crystal & space group & system & functional & remark & result \\
\hline
MgZn$_2$Te$_3$ & Cm & - & LMBJ & - & calculated band gap 2.4 eV \\
Ga₂SSeTe & No. 6 & - & PET-OMat-S+D3(BJ) (machine-learned potential) & - & ΔE$_f$ -0.5 eV per atom \\
SnPt2Se6 & C2/m & - & HSE06+D3(BJ) & - & calculated direct band gap 1.564 eV; orientationally averaged effective hole mass (harmonic average) 0.431 m₀ \\
IrNi$_{11}$ & P$\bar{6}$2m & - & DFT-r2SCAN & - & calculated band gap 0.0 eV \\
NaAgO$_2$ & Cmcm & - & SevenNet-l3i5 (machine-learned potential) & - & bulk elastic modulus 37 GPa \\
Sn$_7$Pb$_7$Si$_2$ & P3m1 & - & SevenNet-l3i5 (machine-learned potential) & doubtful: it relaxed to a cell whose proportions differ from the given one's by over 8% & mean atomic volume 37 Å3/atom \\
ordered Sn$_{1.5}$Si$_{2.5}$C$_3$ & R3m & - & DFT-r2SCAN & - & mean atomic volume 15 Å3/atom \\
Pu$_4$BiPb$_3$ & Pm$\bar{3}$m & - & PET-OMat-S (machine-learned potential) & not the ground state & isotropic shear modulus μ (Hill approximation) 11.31 GPa; modulus of elasticity (Hill average) 31.43 GPa; elastic stiffness constant C$_{11}$ 119.6 GPa; elastic stiffness constant C$_{12}$ 11.32 GPa; elastic stiffness constant C$_{44}$ 0.43 GPa; polycrystalline Poisson's ratio ν (Hill average) 0.390 \\
C$_{10}$H$_4$Cl$_2$N$_2$S & P$\bar{1}$ & at 3 gigapascals & evGW0@PBEsol & - & calculated direct band gap 2.862 eV \\
Mg$_4$Sb$_2$S & I4/mmm & - & DFT-HSE06 & - & electron band mass 0.17 m₀ \\
Ga3BP4 & I-42m & - & MVS & - & calculated direct band gap 1.679 eV \\
CaScAl$_6$ & P4/mmm & - & N12 & - & density of states within about 0.2 eV of the Fermi energy 0.354 states/eV per atom \\